ωB97X-D3(BJ) predicts that gaseous CrCp(CO)(NO)⁺ (doublet, cation of: carbonyl(cyclopentadienyl)(nitrosyl)chromium) (remark: a ground state's spin is unsure) has a center-to-ligand d_min(Cr–C) of 2.071 Å, a max. central atom-ligand distance d(Cr-C) of 2.205 Å, a distance between Cr and N of 1.746 Å, a C–Cr–Cg angle (Cg = Cp ring centroid) of 124 deg, a C–Cr–N interatomic angle of 96 deg and a cyclopentadienyl–chromium–nitrogen angle of 128 deg.